Computed values

At the r²SCAN, of the electrons alone, at long wavelengths level, orthorhombic cesium metavanadate (CsVO₃) (Pbcm) shows a refractive index (RI) of 1.756 and a birefringence of 0.090. According to r²SCAN, of the electrons alone, at long wavelengths, monoclinic BiRbO₂ (C2/c) has a refractive index (RI) of 1.923 and a birefringence of 0.319. In experiments on Na3AlF6 (P21/c), the refractive index is 1.35 (at 5000 nm). In experiments on Na3AlF6 (cryolite, monoclinic, P21/c), the size of the birefringence is 0.001 (at 589 nm, maximum birefringence). At the r²SCAN, of the electrons alone, at long wavelengths level, rhombohedral sodium aluminum fluoride (Na₃AlF₆) (R3) shows a refractive index (RI) of 1.347 and a birefringence of 0.000. In experiments on GeS2 (amorphous), the refractive index is 2.2 (at 589 nm). At the r²SCAN, of the electrons alone, at long wavelengths level, tetragonal germanium disulfide (GeS₂) (I-42d) shows a refractive index (RI) of 2.306 and a birefringence of 0.045. At the r²SCAN, of the electrons alone, at long wavelengths level, orthorhombic cesium tantalate (CsTaO₃) (Pmma) shows a refractive index (RI) of 1.867 and a birefringence of 0.153. At the r²SCAN, of the electrons alone, at long wavelengths level, tetragonal cesium tetrafluoroaurate (CsAuF₄) (I-4m2) shows a refractive index (RI) of 1.379 and a birefringence of 0.131.